Simulation summary

At the DFT-PBEsol level, Ga3ScO6 (R-3) shows an elastic constant C13 of 149.0 GPa, an elastic constant C33 of 218.7 GPa, an elastic constant C44 of 82.22 GPa, a Poisson's ratio (Hill average) of 0.369, a longitudinal speed of sound in a polycrystal of 6.811 km/s and a transverse speed of sound in a polycrystal of 3.102 km/s.
At the DFT-PBEsol level, Mg2HgZn5Te8 (P3m1) shows an elastic constant C13 of 27.89 GPa, an elastic constant C33 of 83.71 GPa, an elastic constant C44 of 13.91 GPa, a Poisson's ratio (Hill average) of 0.325, a longitudinal speed of sound in a polycrystal of 3.511 km/s and a transverse speed of sound in a polycrystal of 1.789 km/s.
According to DFT-PBEsol, NaCa₂SbO (P4/mmm) has an elastic constant C13 of 24.48 GPa, an elastic constant C33 of 109.7 GPa, an elastic constant C44 of 44.03 GPa, a Poisson's ratio (Hill average) of 0.186, a longitudinal speed of sound in a polycrystal of 5.508 km/s and a transverse speed of sound in a polycrystal of 3.421 km/s.
At the DFT (r2SCAN) level, La₂TeH₄ (R3̄m) shows an elastic constant C13 of 27.73 GPa, an elastic constant C33 of 129.3 GPa, an elastic constant C44 of 31.62 GPa, a Poisson's ratio (Hill average) of 0.235, a longitudinal speed of sound in a polycrystal of 4.573 km/s and a transverse speed of sound in a polycrystal of 2.691 km/s.
At the DFT-PBEsol level, B2NP (P-4m2) shows an elastic constant C13 of 126.2 GPa, an elastic constant C33 of 477.7 GPa, an elastic constant C44 of 238.9 GPa, a Poisson's ratio (Hill average) of 0.156, a Vickers hardness (empirical estimate) of 31.96 GPa and a longitudinal speed of sound in a polycrystal of 12.66 km/s.
At the DFT (r2SCAN) level, ScInN₂ (I4₁/amd) shows an elastic constant C13 of 140.4 GPa, an elastic constant C33 of 327.4 GPa, an elastic constant C44 of 147.8 GPa, a Poisson's ratio (Hill average) of 0.246, a longitudinal speed of sound in a polycrystal of 7.458 km/s and a transverse speed of sound in a polycrystal of 4.327 km/s.
According to hybrid DFT (HSE06), TiGaAl2 (I4/mmm) has an elastic constant C13 of 43.94 GPa, an elastic constant C33 of 234.1 GPa, an elastic constant C44 of 92.47 GPa, a Poisson's ratio (Hill average) of 0.184, a longitudinal speed of sound in a polycrystal of 7.220 km/s and a transverse speed of sound in a polycrystal of 4.493 km/s.
At the vdW-DF3-opt2 level, Pb₂TeBr₂ (R3̄m) shows an elastic constant C13 of 15.29 GPa, an elastic constant C33 of 24.37 GPa, an elastic constant C44 of 12.16 GPa and a Poisson's ratio (Hill average) of 0.283.
According to DFT-PBEsol, Ga₅B₃P₈ (R3m) has an elastic constant C13 of 49.49 GPa, an elastic constant C33 of 249.8 GPa, an elastic constant C44 of 61.84 GPa, a Poisson's ratio (Hill average) of 0.228, a Vickers hardness (empirical estimate) of 10.30 GPa and a longitudinal speed of sound in a polycrystal of 7.058 km/s.
According to DFT-PBEsol, MgHg₂Zn₃Te₆ (P3m1) has an elastic constant C13 of 27.60 GPa, an elastic constant C33 of 83.42 GPa, an elastic constant C44 of 13.50 GPa, a Poisson's ratio (Hill average) of 0.332, a longitudinal speed of sound in a polycrystal of 3.259 km/s and a transverse speed of sound in a polycrystal of 1.636 km/s.
At the hybrid DFT (HSE06) level, NbW₃ (P4/mmm) shows an elastic constant C13 of 181.7 GPa, an elastic constant C33 of 511.9 GPa, an elastic constant C44 of 113.6 GPa, a Poisson's ratio (Hill average) of 0.305, a longitudinal speed of sound in a polycrystal of 5.325 km/s and a transverse speed of sound in a polycrystal of 2.821 km/s.
According to DFT-PBEsol, Sc₃GaAl₂N₆ (P3̄m1) has an elastic constant C13 of 99.22 GPa, an elastic constant C33 of 480.9 GPa, an elastic constant C44 of 117.2 GPa, a Poisson's ratio (Hill average) of 0.248, a longitudinal speed of sound in a polycrystal of 9.312 km/s and a transverse speed of sound in a polycrystal of 5.393 km/s.
According to DFT-PBEsol, CrRh (P4/mmm) has an elastic constant C13 of 195.6 GPa, an elastic constant C33 of 474.6 GPa, an elastic constant C44 of 203.9 GPa, a Poisson's ratio (Hill average) of 0.260, a longitudinal speed of sound in a polycrystal of 7.050 km/s and a transverse speed of sound in a polycrystal of 4.015 km/s.
At the vdW-DF-cx level, LiYTe₂ (P4/mmm) shows an elastic constant C13 of 20.15 GPa, an elastic constant C33 of 142.6 GPa, an elastic constant C44 of 17.38 GPa, a Poisson's ratio (Hill average) of 0.276, a longitudinal speed of sound in a polycrystal of 4.091 km/s and a transverse speed of sound in a polycrystal of 2.275 km/s.
According to DFT (r2SCAN), NaLiBe2P2 (P-3m1) has an elastic constant C13 of 11.46 GPa, an elastic constant C33 of 61.23 GPa, an elastic constant C44 of 24.15 GPa, a Poisson's ratio (Hill average) of 0.188, a longitudinal speed of sound in a polycrystal of 7.677 km/s and a transverse speed of sound in a polycrystal of 4.759 km/s.
At the DFT-PBEsol level, ZnMg₄Se₂Te₃ (I4̄m2) shows an elastic constant C13 of 36.72 GPa, an elastic constant C33 of 53.58 GPa, an elastic constant C44 of 20.19 GPa, a Poisson's ratio (Hill average) of 0.345, a longitudinal speed of sound in a polycrystal of 3.961 km/s and a transverse speed of sound in a polycrystal of 1.927 km/s.